Calculated properties

With DD-PBE0 on HSE06 geometries, we obtain for Mg_{Si} in 3C-SiC in F-43m, no. 216 (3C polytype, charge +1, spin 3/2, about Td symmetry, nucleus: Si with 4 C at 1.88 to 1.89 Å, 3.42 Å from the atom with the most spin, mean of 12 alike) a Voronoi spin population of the atom of -0.001 electrons.

Calculations on Hg_{Ge} in Ge (at the measured lattice, charge -1, spin 1/2, about Cs symmetry, nucleus: Ge with 4 Ge at 2.43 to 2.46 Å, 6.26 Å from the atom with the most spin) with DD-PBE0 on HSE06 geometries (remark: probably depends on the cell's size; sensitive to the k-mesh) yield a Voronoi spin population of the atom of 0.015 electrons.